First-principles data

According to harmonic transition-state theory on r2SCAN+rVV10//rev-vdW-DF2, MoO2I2(ads) → MoO2I(ads) + I(ads) on Mo(321) at an O precoverage of 10.8 nm⁻² (in-plane cell area 1.11 nm²) (remark: the same calculation in rev-vdW-DF2 missed its lab check on clean surfaces' barriers; the layer rearranges into a higher form than its reference, and a lower one may exist; may be too fast, as any rise to the separated fragments isn't counted) has a common logarithm of the reaction probability per surface collision from the gas phase at 300 °C, layer blocking not included of 0.0.
According to harmonic transition-state theory on r2SCAN+rVV10//rev-vdW-DF2, the reaction (CH3)2NNH2* → N(CH3)2* + NH2* on Ru(0001) precovered with 1.3 dmpd per nm² (1.59 nm² cell, dmpd: 2,4-dimethylpentadienyl) (remark: the same calculation in rev-vdW-DF2 missed its lab check on clean surfaces' barriers; any barrier to entering the layer is left out; may be too fast, as any rise to the separated fragments isn't counted) has a common logarithm of the reaction probability per surface collision from the gas phase at 300 °C, layer blocking not included of 0.0.
According to harmonic transition-state theory on RPBE//rev-vdW-DF2, H transfer from adsorbed HCOOH to the surface, leaving adsorbed COOH, on Rh(111) already bearing 1.9 MeCp ligands per square nanometer (in-plane cell area 1.57 nm²) (remark: any barrier to entering the layer is left out) has a common logarithm of the reaction probability per surface collision from the gas phase at 300 °C, layer blocking not included of -8.9.